Task: estimate the MACE-MPA-0 (machine-learned potential) result for Ti4GeSi (P-6m2, no. 187).
Answer: compression modulus 160 GPa

Q: What does DFT-r2SCAN give for PbVCrO4 (Pnma, no. 62)?
A: The largest local spin magnetic moment μ_spin is 2.950 μB.

Q: What does DFT-PBEsol give for CdZnS2 (P3m1, no. 156) ((0001) in-plane biaxial strain of +1%) (remark: without LO-TO splitting)?
A: The highest-frequency Γ mode without LO–TO splitting is 331 cm^-1.

Task: estimate the rev-vdW-DF2 result for SiGe (R-3m, no. 166).
Answer: compression modulus 73 GPa

Task: estimate the DFT-PBE result for a free-standing 2D crystal of BiSb5Te9 (-1% in-plane uniaxial strain perpendicular to the shortest lattice vector).
Answer: calculated bandgap 0.70 eV

Q: What does PBE0@PBE give for Sn3Si5 (C2/c, no. 15) (under uniaxial strain of -3.6% in the [100] direction)?
A: The calculated bandgap is 1.31 eV.

Q: What does DFT-PBE give for MgCoSn4 (I4/mcm, no. 140)?
A: The magnetic moment per atom is 0.00 Bohr magnetons per atom.

Task: estimate the DFT-PBE result for Sc3InN4 (C2/m, no. 12) (C2/m site ordering, fraction of unlike pairs = 46%).
Answer: formation energy -1.32 eV per atom